Simulation summary

Formula  Space group  System  Method  Calculated smallest direct gap [eV]
Sr3GeN3  #148  using the Ca3GeN3 cell parameters  r²SCAN  0.865
GeTe2  P21/c  -  HSE12  1.173